MACE-MPA-0 (machine-learned potential) gives Rh2NiInB (space group P4/mmm) (remark: without LO-TO splitting) a highest Γ-point phonon frequency of 518 cm⁻¹. HSE06 gives trigonal MgLaAg2Zn2 (space group P-3m1, No. 164) (remark: without LO-TO splitting) a highest Γ-point phonon frequency of 199 cm⁻¹. r²SCAN gives PtIn2 (space group Fm-3m) (+2.25% uniaxial strain along [110], other dimensions held) (remark: without LO-TO splitting) a highest Γ-point phonon frequency of 134 cm⁻¹. MACE-MPA-0 (machine-learned potential) gives tetragonal YNiCdSi2 (space group I-4m2, No. 119) (lattice parameters set to YNiZnSi2 values) (remark: without LO-TO splitting) a highest Γ-point phonon frequency of 540 cm⁻¹. PET-MAD-S 1.6 (machine-learned potential) predicts that orthorhombic PbGe2S2Se (space group Cmc21, No. 36) (lattice parameters set to PbSn2S2Se values) (remark: without LO-TO splitting) has a highest Γ-point phonon frequency of 306 cm⁻¹. PET-OMAD-S (machine-learned potential) predicts that tetragonal MgPtSi (space group P4/nmm, No. 129) (remark: without LO-TO splitting) has a highest Γ-point phonon frequency of 363 cm⁻¹. PET-MAD-S 1.6 (machine-learned potential) predicts that monoclinic Cs2Li3At5 (space group C2/m, No. 12) (+2.4% equibiaxial strain in (100)) (remark: doubtful: it relaxed to a cell whose proportions differ from the given one's by over 8%; without LO-TO splitting) has a highest Γ-point phonon frequency of 276 cm⁻¹. rVV10 predicts that rhombohedral ScInSb2Se6 (space group R3m, No. 160) (remark: without LO-TO splitting) has a highest Γ-point phonon frequency of 244 cm⁻¹. HSE06 predicts that VNbMoP3 (space group R3) (+0.8% biaxial strain in the (0001) plane) (remark: without LO-TO splitting) has a highest Γ-point phonon frequency of 426 cm⁻¹. LDA gives O1-nickel dioxide (space group P-3m1, No. 164) (remark: doubtful: it relaxed to a cell whose proportions differ from the given one's by over 8%; without LO-TO splitting) a highest Γ-point phonon frequency of 659 cm⁻¹. PBEsol gives D019 Fe3Sn (space group P63/mmc, No. 194) (remark: without LO-TO splitting) a highest Γ-point phonon frequency of 272 cm⁻¹. r²SCAN gives orthorhombic MgSiAsP (space group I212121, No. 24) (remark: without LO-TO splitting) a highest Γ-point phonon frequency of 464 cm⁻¹. HSE06 predicts that WPd3 (space group I4/mmm) (-1% uniaxial strain along [110]) (remark: without LO-TO splitting) has a highest Γ-point phonon frequency of 245 cm⁻¹. PET-OMat-S (machine-learned potential) gives orthorhombic LaGe5 (space group Immm, No. 71) (remark: without LO-TO splitting) a highest Γ-point phonon frequency of 205 cm⁻¹. PBEsol predicts that tetragonal SnSbO2I (space group I4mm, No. 107) (remark: without LO-TO splitting) has a highest Γ-point phonon frequency of 387 cm⁻¹. r²SCAN predicts that CuAg3Si2Se6 (space group P1) (at 1.5 GPa) (remark: without LO-TO splitting) has a highest Γ-point phonon frequency of 463 cm⁻¹.